| formula | symmetry | system | theory | electronic density of states near the Fermi level (within about 0.4 eV) [states/eV per atom] |
|---|---|---|---|---|
| La8Sb5Te | I-4 | Pb substituting for Sb (site 2 of 2), 1 in 10 | DFT-PBEsol | 0.913 |